Task: estimate the HSE06 on r²SCAN geometries result for a Ga atom (bonded to 6 O; 3.67 Å from the defect) at an O vacancy holding one H (charge +1; as H on metal; the missing O was bonded to 1 In and 2 Ga; nearest metals Ga at 1.7 Å, Ga at 1.8 Å, In at 2.6 Å, Ga at 3.3 Å and In at 3.7 Å) in amorphous indium-gallium oxide (1:5 In:Ga) (remark: such values missed their lab check; a learned potential made the glass).
Answer: ⁷¹Ga NMR quadrupolar coupling parameter C_Q -31.7 MHz

Task: estimate the LAK on r²SCAN geometries result for a Ga atom (bonded to 4 O at 1.81 to 1.91 Å) in non-crystalline In–Ga–Zn oxide with [In]:[Ga]:[Zn] = 1:4:1 (defect-free, quenched sample 4) (remark: such values missed their lab check; a learned potential made the glass).
Answer: ⁷¹Ga NMR quadrupolar coupling parameter C_Q -24.4 MHz

Q: What does LAK on r²SCAN geometries give for a Ga atom (bonded to 5 O at 1.87 to 2.06 Å) in non-crystalline Ga2O3 (defect-free, quenched sample 7) (remark: such values missed their lab check; a learned potential made the glass)?
A: The ⁷¹Ga NMR quadrupolar coupling parameter C_Q is -20.2 MHz.

Task: estimate the HSE06 on r²SCAN geometries result for a Ga atom (bonded to 4 O; 3.21 Å from the defect) at interstitial H (charge -1; as a hydroxyl; nearest metals Ga at 2.3 Å, Ga at 2.4 Å, Ga at 2.6 Å, Ga at 2.7 Å and Zn at 3.1 Å) in amorphous gallium-zinc oxide (5:1 Ga:Zn) (remark: such values missed their lab check; a learned potential made the glass; metals trap two of the electrons).
Answer: ⁷¹Ga NMR quadrupolar coupling parameter C_Q 24.8 MHz

Q: What does r²SCAN with semicore states give for a Ga atom (bonded to 4 O at 1.80 to 1.91 Å) in amorphous Ga-Zn oxide (Ga:Zn = 1:2) (defect-free, quenched sample 6) (remark: such values missed their lab check; a learned potential made the glass; the sign means little, as η is near 1)?
A: The ⁷¹Ga NMR quadrupolar coupling parameter C_Q is -17.5 MHz.

Task: estimate the HSE06 on r²SCAN geometries result for a Ga atom (bonded to 4 O; 3.69 Å from the defect) at interstitial H (charge -1; as a hydroxyl; nearest metals Ga at 2.3 Å, In at 2.7 Å, In at 2.8 Å, In at 3.1 Å and Ga at 3.2 Å) in non-crystalline In–Ga–Zn oxide with [In]:[Ga]:[Zn] = 2:3:1 (remark: such values missed their lab check; a learned potential made the glass; it may ionize in a larger cell; metals trap two of the electrons, and in HSE06 such forms are almost never as stable as charge +1).
Answer: ⁷¹Ga NMR quadrupolar coupling parameter C_Q 16.4 MHz

Q: What does LAK on r²SCAN geometries give for a Ga atom (bonded to 4 O at 1.81 to 1.89 Å) in non-crystalline In–Ga–Zn oxide with [In]:[Ga]:[Zn] = 5:1:6 (defect-free, quenched sample 7) (remark: such values missed their lab check; a learned potential made the glass)?
A: The ⁷¹Ga NMR quadrupolar coupling parameter C_Q is -16.6 MHz.

Task: estimate the LAK on r²SCAN geometries result for a Ga atom (bonded to 4 O at 1.83 to 1.88 Å) (the lower in coupling of 2 such) in non-crystalline In–Ga–Zn oxide with [In]:[Ga]:[Zn] = 3:2:1 (defect-free, quenched sample 3) (remark: such values missed their lab check; a learned potential made the glass).
Answer: ⁷¹Ga NMR quadrupolar coupling parameter C_Q 15.4 MHz

Task: estimate the LAK on r²SCAN geometries result for a Ga atom (bonded to 5 O at 1.89 to 2.05 Å) in amorphous indium-gallium oxide (1:2 In:Ga) (defect-free, quenched sample 5) (remark: such values missed their lab check; a learned potential made the glass; the sign means little, as η is near 1).
Answer: ⁷¹Ga NMR quadrupolar coupling parameter C_Q -18.9 MHz

Q: What does r²SCAN give for a Ga atom (bonded to 4 O; 2.89 Å from the defect) at an O vacancy with one H 2.4 Å away (charge -1; as H on metal; the missing O was bonded to 2 In, 1 Ga and 1 Zn; the metals nearest to the vacant site are In at 1.5 Å, In at 1.8 Å, Zn at 2.6 Å, Ga at 2.9 Å and Zn at 3.7 Å) in non-crystalline In–Ga–Zn oxide with [In]:[Ga]:[Zn] = 5:1:3 (remark: such values missed their lab check; a learned potential made the glass; it may ionize in a larger cell; metals trap two of the electrons, and in HSE06 such forms are almost never as stable as charge +1)?
A: The ⁷¹Ga NMR quadrupolar coupling parameter C_Q is 19.9 MHz and the quadrupole asymmetry parameter η is 0.79.

Task: estimate the HSE06 on r²SCAN geometries result for a Ga atom (bonded to 4 O; 2.69 Å from the defect) at an O vacancy holding one H (charge -1; as H on metal; the missing O was bonded to 1 In, 1 Ga and 1 Zn; nearest metals Ga at 1.5 Å, Zn at 1.9 Å, In at 2.0 Å, Zn at 3.4 Å and Zn at 3.7 Å) in non-crystalline In–Ga–Zn oxide with [In]:[Ga]:[Zn] = 2:1:2 (remark: such values missed their lab check; a learned potential made the glass; it may ionize in a larger cell; metals trap two of the electrons, and in HSE06 such forms are almost never as stable as charge +1).
Answer: ⁷¹Ga NMR quadrupolar coupling parameter C_Q 11.5 MHz

Task: estimate the r²SCAN result for a Ga atom (neighbours O at 1.80, 1.84 and 1.92 Å; H at 1.59 Å; nearest metal Ga at 2.79 Å; 1.59 Å from the defect) at an O vacancy holding one H (charge -1; as H on metal; the missing O was bonded to 1 In and 2 Ga; nearest metals Ga at 1.9 Å, In at 2.0 Å, Ga at 2.5 Å, Zn at 2.7 Å and In at 3.1 Å) in amorphous In-Ga-Zn oxide (In:Ga:Zn = 1:2:1) (remark: such values missed their lab check; a learned potential made the glass; metals trap two of the electrons, and in HSE06 such forms are almost never as stable as charge +1; includes a lasting rearrangement of the glass).
Answer: ⁷¹Ga NMR quadrupolar coupling parameter C_Q 22.1 MHz and quadrupole asymmetry parameter η 0.50

Q: What does r²SCAN give for a Ga atom (neighbours O at 1.92, 1.94 and 2.05 Å; H at 1.70 Å; nearest metal Ga at 2.54 Å; 1.7 Å from the defect) at an O vacancy holding one H (charge -1; as H on metal; the missing O was bonded to 2 In and 2 Ga; nearest metals Ga at 1.9 Å, In at 2.1 Å, In at 2.2 Å, Ga at 2.3 Å and Ga at 3.6 Å) in amorphous indium-gallium oxide (1:1 In:Ga) (remark: such values missed their lab check; a learned potential made the glass; metals trap two of the electrons, and in HSE06 such forms are almost never as stable as charge +1)?
A: The ⁷¹Ga NMR quadrupolar coupling parameter C_Q is 18.3 MHz and the quadrupole asymmetry parameter η is 0.77.

Q: What does r²SCAN give for a Ga atom (bonded to 4 O; 3.70 Å from the defect) at interstitial H (charge -1; as H on metal; nearest metals Ga at 1.6 Å, Zn at 1.8 Å, Zn at 3.0 Å, Ga at 3.4 Å and Ga at 3.4 Å) in amorphous gallium-zinc oxide (2:1 Ga:Zn) (remark: such values missed their lab check; a learned potential made the glass; usually not the lowest form at this charge)?
A: The ⁷¹Ga NMR quadrupolar coupling parameter C_Q is -14.8 MHz and the quadrupole asymmetry parameter η is 0.65.

Q: What does HSE06 on r²SCAN geometries give for a Ga atom (bonded to 4 O; 3.64 Å from the defect) at interstitial H (charge -1; as H on metal; nearest metals In at 1.7 Å, Ga at 2.4 Å, Ga at 2.9 Å, In at 2.9 Å and In at 3.2 Å) in non-crystalline In–Ga–Zn oxide with [In]:[Ga]:[Zn] = 3:1:1 (remark: such values missed their lab check; a learned potential made the glass; usually not the lowest form at this charge)?
A: The ⁷¹Ga NMR quadrupolar coupling parameter C_Q is -24.5 MHz.

Q: What does HSE06 on r²SCAN geometries give for a Ga atom (bonded to 5 O; 2.65 Å from the defect) at an O vacancy holding one H (charge -1; as H on metal; the missing O was bonded to 3 In; nearest metals In at 2.1 Å, In at 2.6 Å, In at 2.6 Å, Ga at 2.6 Å and Ga at 3.1 Å) in non-crystalline In–Ga–Zn oxide with [In]:[Ga]:[Zn] = 2:1:3 (remark: such values missed their lab check; a learned potential made the glass; the structure isn't a minimum in HSE06; it may ionize in a larger cell; metals trap two of the electrons, and in HSE06 such forms are almost never as stable as charge +1)?
A: The ⁷¹Ga NMR quadrupolar coupling parameter C_Q is 19.0 MHz.

Q: What does HSE06 on r²SCAN geometries give for a Ga atom (bonded to 5 O; 3.69 Å from the defect) at an O vacancy (charge +2; the missing O was bonded to 2 In and 1 Ga; nearest metals Ga at 2.0 Å, In at 2.3 Å, In at 2.6 Å, Ga at 2.9 Å and Ga at 3.7 Å) in amorphous In-Ga oxide (In:Ga = 2:1) (remark: such values missed their lab check; a learned potential made the glass)?
A: The ⁷¹Ga NMR quadrupolar coupling parameter C_Q is -8.3 MHz.

Q: What does r²SCAN with semicore states give for a Ga atom (bonded to 5 O at 1.86 to 2.02 Å) in non-crystalline In–Ga–Zn oxide with [In]:[Ga]:[Zn] = 1:3:2 (defect-free, quenched sample 6) (remark: such values missed their lab check; a learned potential made the glass)?
A: The ⁷¹Ga NMR quadrupolar coupling parameter C_Q is -8.7 MHz.

Task: estimate the LAK on r²SCAN geometries result for a Ga atom (bonded to 4 O; 3.10 Å from the defect) at an O vacancy with one H 2.5 Å away (charge -1; as H on metal; the missing O was bonded to 1 In and 2 Zn; the metals nearest to the vacant site are Zn at 1.2 Å, In at 1.9 Å, Zn at 2.8 Å, Ga at 3.1 Å and Ga at 3.4 Å) in a-InGaZnO4 at a low density of 5.24 g/cm³ (remark: such values missed their lab check; a learned potential made the glass; metals trap two of the electrons, and in HSE06 such forms are almost never as stable as charge +1; the sign means little, as η is near 1).
Answer: ⁷¹Ga NMR quadrupolar coupling parameter C_Q 13.9 MHz

Q: What does r²SCAN give for a Ga atom (bonded to 5 O; 3.46 Å from the defect) at an O vacancy holding one H (charge +1; as H on metal; the missing O was bonded to 1 In, 1 Ga and 2 Zn; nearest metals Zn at 1.9 Å, Zn at 2.0 Å, Ga at 2.4 Å, In at 2.4 Å and Zn at 2.9 Å) in non-crystalline In–Ga–Zn oxide with [In]:[Ga]:[Zn] = 1:3:6 (remark: such values missed their lab check; a learned potential made the glass)?
A: The ⁷¹Ga NMR quadrupolar coupling parameter C_Q is -26.2 MHz and the quadrupole asymmetry parameter η is 0.63.

Q: What does r²SCAN give for a Ga atom (bonded to 4 O; to 5 O without the defect; 1.91 Å from the defect) at an O vacancy (charge 0; the missing O was bonded to 1 Ga and 3 Zn; nearest metals Zn at 1.5 Å, Zn at 1.6 Å, Zn at 1.9 Å, Ga at 1.9 Å and Zn at 3.7 Å) in amorphous gallium-zinc oxide (1:1 Ga:Zn) (remark: such values missed their lab check; a learned potential made the glass)?
A: The ⁷¹Ga NMR quadrupolar coupling parameter C_Q is 15.2 MHz and the quadrupole asymmetry parameter η is 0.54.